Calculated properties

Calculations on Ta₂MoB₆ [R3̄m] with GGA-PBE yield a volume of 9.1 Å³/atom.